Simulation summary

HSE06 run on Fe-Ir-Pt compound FeIrPt6 (I4/mmm), (100)-oriented surface, 3.9 Å thick layer finished: magnetic moment = 0.6 μB/atom